Computed values

r2SCAN on HSE06 geometries predicts that B on C's site next to B on C's site in 4H-SiC (P63mc) (4H polytype, charge -1, spin 1/2, on the quasi-cubic site of C and the quasi-cubic site of C, about Cs symmetry, nucleus: C with 4 Si at 1.88 to 1.91 Å, 3.1 Å from the atom with the most spin, mean of 2 alike) (remark: in a test radical the isotropic part was over 25% off the all-electron value) has an isotropic HFCC for ¹³C of 20.4 MHz and a dipolar ¹³C hyperfine coupling constant T (A∥ = a_iso + 2T) of 5.08 MHz.